Computed values

We ran r2SCAN+rVV10 on CuPN2(101) [I-42d]/KBr(100) [Fm-3m] and found that its work of separation is 0.683 J/m², its shortest distance across is 2.37 Å and its interface dipole is 1.36 eV. We ran r²SCAN on CaCd on amorphous Al2O3 (remark: a learned potential made the glass) and found that its work function of the parted electrode is 2.75 eV and its unrelaxed work of separation is 2.35 J/m². We ran r2SCAN+rVV10 on NbTe2(20-1) [C2/m]/CdS(11-20) [P63mc] and found that its shortest distance across is 3.27 Å and its interface dipole is -0.397 eV. We ran r2SCAN+rVV10 on Pb(100) [Fm-3m]/SiO2(001) [I-42d] and found that its shortest distance across is 2.41 Å. We ran r2SCAN+rVV10 on AuSn4(001) [Ccce]/SrAg5(0001) [P6/mmm] and found that its work of separation is 1.47 J/m², its shortest distance across is 2.67 Å and its contact potential is 0.134 eV. When K2PtS2(011) [Immm]/Ge(111) [Fd-3m], lattice match 3 is calculated with r2SCAN+rVV10, the work of separation is 0.561 J/m², the shortest distance across is 2.54 Å and the interface dipole is -2.91 eV. When RbHoO2(10-11) [R-3m]/Si3Ge(210) [P-4m2] [diamond structure (310)] is calculated with r2SCAN+rVV10, the work of separation is 1.48 J/m², the shortest distance across is 1.67 Å and the interface dipole is -4.86 eV. We ran r2SCAN+rVV10 on Nb2GaC(0001) [P63/mmc]/CdS(111)A [F-43m] and found that its shortest distance across is 2.46 Å and its interface dipole is 0.538 eV. When the YCrO3(100) [Pnma]/InF3(10-14) [R-3c] heterojunction is calculated with r2SCAN+rVV10 with HSE06 band edges, the valence offset (film less substrate) is 4.29 eV and the conduction offset (film less substrate) is 2.29 eV. When a NiSi(011) [Pnma] contact on Ba3P14(10-1) [P21/c], lattice match 3 is calculated with r2SCAN+rVV10 with HSE06 band edges (remark: this method failed a lab check: a barrier's change between two metals on one substrate), the electron barrier is 0.939 eV and the hole barrier is 1.50 eV. We ran r2SCAN+rVV10 on SrRuO3(010) [Pnma]/SrZnF4(001) [I41/a] and found that its shortest distance across is 2.09 Å and its interface dipole is -0.0933 eV. We ran r2SCAN+rVV10 with HSE06 band edges on Pd(111) deposited on orthorhombic perovskite-type CaTiO3(001) and found that its electron barrier is 0.842 eV. We ran r²SCAN on a (101)-oriented Cd2Ge2As3N surface (C2, #5) and found that its surface energy is 0.61 J/m². When Ag(111) deposited on Al-terminated 211 MAX-type Ti2AlC(0001) is calculated with r2SCAN+rVV10, the work of separation is 2.36 J/m², the work of adhesion (at most twice the metal's surface energy) is 2.36 J/m², the contact angle is 25.1 degrees and the spacing is 2.21 Å. We ran r2SCAN+rVV10 on Fm-3m Pt(111) on C2/m Zn2V2O7(110) (remark: this method failed a lab check: work of separation) and found that its work of separation is 1.10 J/m². We ran r²SCAN on CoNi2 (Cmcm) and found that its density is 9.21 g/cm³, its energy above competing phases is 14 meV/atom, its cohesive energy is 4.68 eV/atom and its states at Fermi level is 0.88 per eV per atom. We ran r2SCAN+rVV10 on K2SnCl6(100) [Fm-3m]/SrPo(100) [Fm-3m] and found that its work of separation is 0.238 J/m², its shortest distance across is 3.08 Å and its interface dipole is -1.92 eV. We ran r2SCAN+rVV10 on Ag(100) [Fm-3m]/Ca4Bi2O(001) [I4/mmm] (remark: this method failed a lab check: work of separation) and found that its work of separation is 1.06 J/m². We ran r²SCAN on CaSr on amorphous HfO2 (remark: a learned potential made the glass) and found that its work function of the parted electrode is 2.67 eV. When an YMg(110) [Pm-3m] contact on ScPdSb(110) [F-43m] is calculated with r2SCAN+rVV10 with HSE06 band edges (remark: this method failed a lab check: a barrier's change between two metals on one substrate), the electron barrier is 0.347 eV and the hole barrier is 0.0528 eV. When Ag(111) [Fm-3m]/Rb2S3(110) [Cmc21] is calculated with r2SCAN+rVV10 (remark: this method failed a lab check: work of separation), the work of separation is 0.479 J/m². We ran r2SCAN+rVV10 on Sr4As2O (I4/mmm, #139) and found that its density is 4.52 g/cm³, its energy above competing phases is -44 meV/atom and its cohesive energy is 4.27 eV/atom. We ran r2SCAN+rVV10 on Ni3Si(110) [Pm-3m]/PtSn(10-10) [P63/mmc] and found that its work of separation is 3.09 J/m², its shortest distance across is 2.45 Å and its contact potential is -0.0403 eV. We ran r2SCAN+rVV10 with HSE06 band edges on I-42d CuGaS2(110) on F-43m ScNiSb(110) and found that its valence offset (film less substrate) is -0.908 eV and its conduction offset (film less substrate) is 0.915 eV.